Simulation summary

RhLi7 [Fm-3m] / HSE12s / calculated band gap 0.0 eV
Co2NiIr2Al5 [P-1], C2/m order / HSE06 hybrid DFT / calculated band gap 0.0 eV
In2Ga3Al2P7 [R3m], -0.75% uniaxial strain along [1-100] / optB88-vdW / calculated band gap 1.1 eV
HfCl2 [Fmm2] / r2SCANh+SOC / calculated band gap 1.4 eV
HfZr3O8 [I-42m], +0.75% biaxial strain in the (100) plane / DD-RSH-CAM / calculated band gap 6.7 eV
Mg2Sc2Cu [I4/mmm] / HSE06 hybrid DFT / calculated band gap 0.0 eV
YNi3B2 [P6/mmm], on the lattice of YRh3B2 / HSE06 hybrid DFT / calculated band gap 0.0 eV
C10H20MgO12 [P-1], at 1 GPa / HSE06+D3(BJ) / calculated band gap 4.2 eV
Zr3Pt2Se10 [C2/m] / HSE06+D3(BJ) / calculated band gap 1.0 eV
NaScAg2Cl6 [R3], at 3 GPa / HSE06 hybrid DFT / calculated band gap 4.5 eV
PbSrBiSbO6 [F-43m] / HSE06 hybrid DFT / calculated band gap 2.2 eV
Sc2SiS [R-3m] / GGA-PBEsol / calculated band gap 0.0 eV
MoFe2AuN [P4/mmm] / PBEsol+SOC / calculated band gap 0.0 eV
Ta4Nb3 [P6/mmm] / HSE06 hybrid DFT / calculated band gap 0.0 eV
MoNbC2 [P-6m2], at 5 GPa / HSE06 hybrid DFT / calculated band gap 0.0 eV
LiCrSe2 [P-3m1] / TPSS / calculated band gap 0.8 eV